{"formula": "intermetallic Ti₃Rh₂Cu₂Al", "sg": "Pmm2", "case": "biaxially strained by +2.4% in the (001) plane", "xc": "BLYP", "electronic DOS in a window of about ±0.2 eV centered on the Fermi energy [states/eV per atom]": 0.991, "E_strain [meV per atom]": 1.922, "average in-plane normal stress (+ tensile, − compressive) [GPa]": 0.941}
{"formula": "ordered Ta₀.₇₅Nb₀.₂₅", "sg": "Cmcm", "case": "shear strain of +2.25% between the [001] and [100] directions", "xc": "mBEEF", "electronic DOS in a window of about ±0.2 eV centered on the Fermi energy [states/eV per atom]": 1.350}
{"formula": "Cd₇O₃Te₄", "sg": "R3m", "xc": "DFT (r2SCAN)", "volume [Å³ per atom]": 26.1}
{"formula": "BaHfPb₂O₆ (barium hafnium lead oxide)", "sg": "F-43m", "xc": "DD-RSH-CAM", "threshold energy for strong absorption (10 per micrometer) [eV]": 5.736, "reflectivity at 589 nm [%]": 13.12, "real refractive index (589 nm)": 2.135, "absorption index k at 589 nm": 0.000, "real refractive index (193 nm)": 2.850, "absorption index k at 193 nm": 1.026}